First-principles data

* Si_Al at the (112)[11̄0] symmetric tilt grain boundary in θ-CuAl₂, 1 solute atom per 0.83 nm²: r2SCAN (remark: not checked against measurements; the fracture surfaces are metastable) change in Griffith work of interfacial separation per solute atom (Rice-Wang, negative if embrittling), solute kept at the site where cleavage finds it -0.32 eV, segregation-induced change in ideal work of fracture per unit area, solute staying at its as-cleaved site -0.06 J/m2, E_seg^FS (substitutional in bulk CuAl₂ → as-cleaved surface site, negative = bound) -0.40 eV
* protolytic elimination of HBr from MoBr₄ + HCl to form MoBr₃Cl in the gas phase: transition-state theory with Eckart tunneling on ωB97M-V//ωB97X-D3(BJ) (remark: this method missed its lab check on rates; part of the path wasn't followed, so the barrier may be higher) log10(k∞/cm³ molecule⁻¹ s⁻¹) at 100 °C -21.1, log10(k∞/cm³ molecule⁻¹ s⁻¹) at 200 °C -19.2, log10(k∞/cm³ molecule⁻¹ s⁻¹) at 300 °C -17.9, log10(k∞/cm³ molecule⁻¹ s⁻¹) at 400 °C -17.0
* intermediate 1 in the scission of the Ga-N bond of GaN (cluster model Ga(OH)F(H₂O)-NHGa(OH)₂(H₂O)) by the HF₂⁻ anion in an aqueous medium, 3 further explicit waters, etchant at 1 mol/L, a path on which the metal first binds the new group; at this point: with the bond whole and a new group other than water on the metal: B3LYP-D4/C-PCM internuclear distance of the scissile Ga–N bond to the leaving group 2.027 Å
* hafnium zirconate in Pc, #7, hydrogen–tungsten complex (Hᵢ–W_Hf), N↑ − N↓ equivalent to 1 μB at q = -2 and 0 μB at q = -3, higher-lying local minimum at q = -3: DD-r²SCAN configuration coordinate displacement ΔQ for the -2/-3 transition 2.40 amu^½ Å, peak atomic displacement for the -2/-3 charge-state pair 0.13 Å